Calculated properties

CsZnScTe$_{2}$Se in Cmcm | r2SCAN+rVV10 | energy separation between the two highest valence bands: 0.10 eV
strontium germanate in P2$_{1}$/c | DFT-r2SCAN | magnitude of the Ge quadrupole coupling constant: 39.8 MHz | maximum germanium nuclear quadrupole resonance (NQR) frequency: 6.45 MHz
CsNaSnO$_{3}$ in Cmcm | DFT-r2SCAN | density of states effective mass for electrons: 0.40 m0 | effective density of states in the conduction band at 300 K: 6.3e+18 per cm³ | energy offset of the second conduction band from the first: 2.67 eV | hole effective mass m$_{p}$*: 2.0 m0 | hole DOS effective mass: 7.8 m0 | VB effective density of states at 300 K: 5.5e+20 per cm³
Ni$_{12}$IrPt$_{3}$ in P4/mmm | DFT-r2SCAN | magnitude of m$_{s}$(Ni) with SOC: 0.94 Bohr magnetons | magnitude of m$_{s}$(Ir) with SOC: 0.83 Bohr magnetons | magnitude of m$_{s}$(Pt) with SOC: 0.36 Bohr magnetons | spin contribution to the total magnetic moment with SOC: 12.38 μB per formula unit
Pd$_{2}$CuAg in P4/mmm | DFT-r2SCAN | elastic stiffness C11: 200 GPa | elastic stiffness C12: 109 GPa | elastic stiffness C13: 148 GPa | elastic stiffness C33: 169 GPa | elastic stiffness C44: 80.1 GPa | elastic stiffness C66: 45.3 GPa
UPu$_{4}$S$_{10}$ in I4/m | DFT-r2SCAN | magnitude of m$_{s}$(U) with SOC: 1.26 Bohr magnetons | magnitude of m$_{s}$(Pu) with SOC: 4.07 Bohr magnetons | magnitude of m$_{s}$(S) with SOC: 0.13 Bohr magnetons | spin contribution to the total magnetic moment with SOC: 17.29 μB per formula unit
Ag4Mn3Te8 in R-3m | r2SCAN+rVV10 | J$_{s}$: 0.31 T | spin polarisation at the Fermi level: 36 %
Zr2SiAsTe2 in P-4m2 | r2SCAN+rVV10 | arsenic 4p occupation number per atom: 3.5 | DOS-weighted average of E − E$_{F}$ over occupied As 4p states: -4.47 eV | tellurium 5s occupation number per atom: 1.8 | DOS-weighted average of E − E$_{F}$ over occupied Te 5s states: -11.63 eV | tellurium 5p occupation number per atom: 4.4 | DOS-weighted average of E − E$_{F}$ over occupied Te 5p states: -3.19 eV